Simulation summary

Calculations on chlorine substituted for aluminum at the (112)[11̄0] symmetrical tilt grain boundary in theta-CuAl₂ (most compressed Al substitutional site, solute coverage 1/0.83 nm⁻²) with r2SCAN (remark: not checked against measurements) yield a solute segregation energy, referenced to a substitutional site in bulk CuAl2 (negative values favour segregation) of 0.62 eV.